Calculated properties

compound; case; functional; remark; result
hydroxylated monoclinic HfO2(-111), with 2.3 terminal OH and 2.3 bridging OH per nm²; C atom (bonded to H and C, and to Hf of the surface) of intact adsorbed C2H2, coverage 0.76 per nm²; HSE06 ΔSCF on r2SCAN+rVV10 geometries; "not checked against measurements; a bond of the surface opens"; C 1s binding energy shift relative to the C atom bonded to H and C in gas-phase C2H2 -3.65 eV
α-cristobalite SiO2(101) surface with 4.9 single silanol groups per nm²; "C atom (in C6H17N2OZr; bonded to 3 H and N; C-N 1.45 Å) of the adsorbed product of the step O-Zr(NEtMe)3* + H2O → O-Zr(NEtMe)2(OH)* + HNEtMe (earlier: Zr(NEtMe)4 binds at O-H and loses NEtMe as HNEtMe), surface coverage 0.61 nm⁻²"; PBEsol ΔSCF on r2SCAN+rVV10 geometries; "not checked against measurements; the product may have lower forms"; C 1s core-level binding-energy shift relative to C bonded to 3 H and N in gaseous Zr(NEtMe)4, averaged over 4 such atoms 0.35 eV
bare Ir(111); "C atom (bonded to O and 2 C, and to Ir of the surface; C-O 1.40 Å, C-C 1.44 to 1.50 Å, C-surface Ir 2.19 Å) of intact adsorbed Ir(acac)3, coverage 0.63 per nm²"; PBEsol ΔSCF on r2SCAN+rVV10 geometries; not checked against measurements; core-level C 1s binding-energy shift (relative to C bonded to O and 2 C in gaseous Ir(acac)3, after adding the adsorbate-free surface's work function) 0.03 eV
bare W(110); C atom (bonded to 3 F and C) of intact adsorbed CF3COOH, coverage 0.88 per nm²; PBEsol ΔSCF on r2SCAN+rVV10 geometries; not checked against measurements; C 1s binding energy shift with respect to C bound to 3 F and another C in gaseous CF3COOH (adsorbate-free surface's work function added) -2.48 eV
bare β-Si3N4(0001); "C atom (in C5H5; bonded to H and 2 C; one of 4 alike) of reacted MgCp2 (split into C5H5Mg (on N and Si) and C5H5 (on Si)), coverage 0.67 per nm²"; r2SCAN ΔSCF on r2SCAN+rVV10 geometries; "not checked against measurements; the surface is metastable, as it has a lower form; other products may be lower"; "ΔE_B(C 1s) relative to C bound to H, 2 C and Mg in the free Mg(C5H5)2 molecule -0.41 eV; initial-state effect on the C 1s BE shift relative to the C atom bonded to H, 2 C and Mg in MgCp2 vapor 0.56 eV; final-state relaxation contribution to the C 1s core-level binding-energy shift vs. gaseous MgCp2 (C bonded to H, 2 C and Mg) -0.97 eV"
hydroxylated α-Al2O3(0001) (15.3 bridging OH/nm²); "C atom (in a molecule with no bond to the surface; bonded to 3 C) of intact adsorbed benzaldehyde, surface coverage 0.73 nm⁻²"; r2SCAN ΔSCF on r2SCAN+rVV10 geometries; "not checked against measurements; less sure, as electrons probably drifted into a level that the hole pulls down"; "core-level C 1s binding-energy shift (relative to C bonded to 3 C in gaseous benzaldehyde) -1.05 eV; final-state (screening) part of the C 1s shift (relative to C bonded to 3 C in gaseous benzaldehyde) -0.90 eV"
Si(100)-(2×1) with every dimer capped by one OH and one H, the OH groups aligned on one side of the row; "C atom (in C12H33HfN4; bonded to 3 H and N; one of 4 alike) of reacted Hf(NEtMe)4 (turned into C12H33HfN4 (with H from the slab, on O)), surface coverage 0.42 nm⁻²"; PBEsol ΔSCF on r2SCAN+rVV10 geometries; "not checked against measurements; the surface is metastable, as it has a lower form; other products may be lower"; core-level shift of C 1s, referenced to C bonded to 3 H and N in isolated Hf(NEtMe)4, mean of 4 such atoms -1.34 eV
clean hexagonal La2O3(0001); "C atom (bonded to H, 2 C and Hf; one of 5 alike) of intact adsorbed HfCp(NMe2)3, surface coverage 0.83 nm⁻²"; PBEsol ΔSCF on r2SCAN+rVV10 geometries; "not checked against measurements; a little less sure, as it converged slowly"; C 1s XPS chemical shift vs. C bonded to H, 2 C and Hf in the free HfCp(NMe2)3 molecule -1.00 eV
clean Ru(0001); "C atom (in CH3; bonded to 3 H, and to 3 Ru of the surface; one of 3 alike) of the adsorbed product of the step AlMe2* → AlMe* + Me* (earlier: AlMe3 monomer dissociates at its bond to Me), surface coverage 0.99 nm⁻²"; r2SCAN ΔSCF on r2SCAN+rVV10 geometries; "not checked against measurements; one Me had left the Al atom beforehand, which the equation doesn't show; the product may have lower forms"; "ΔBE(C 1s) vs. C bonded to 3 H and Al in AlMe3(g) (adsorbate-free surface work function added) -0.18 eV; initial-state part of the C 1s shift (relative to C bonded to 3 H and Al in gaseous AlMe3, after adding the adsorbate-free surface's work function) 3.09 eV; final-state (screening) part of the C 1s shift (relative to C bonded to 3 H and Al in gaseous AlMe3, after adding the adsorbate-free surface's work function) -3.27 eV"
clean Cu(111); "C atom (bonded to H, 2 C and Ir; one of 5 alike) of intact adsorbed (1,3-cyclohexadiene)(methylcyclopentadienyl)iridium, surface coverage 0.67 nm⁻²"; PBEsol ΔSCF on r2SCAN+rVV10 geometries; "not checked against measurements; partly dissociated, with a bond stretched by over 18%"; core-level C 1s binding-energy shift (relative to C bonded to H, 2 C and Ir in gaseous Ir(MeCp)(chd), a mean over 5 such atoms, after adding the adsorbate-free surface's work function) -0.73 eV
O-covered Mo(110) (0.50 ML, threefold sites, 2×1); "C atom (bonded to 3 H and C; one of 3 alike) of intact adsorbed tBuCOOH, surface coverage 0.89 nm⁻²"; RPBE ΔSCF on r2SCAN+rVV10 geometries; "not checked against measurements; the hole is probably overscreened in this small cell; a charge-transfer final state, so the main line may lie higher"; core-level C 1s binding-energy shift (relative to C bonded to 3 H and C in gaseous tBuCOOH, a mean over 3 such atoms, after adding the adsorbate-free surface's work function) -0.03 eV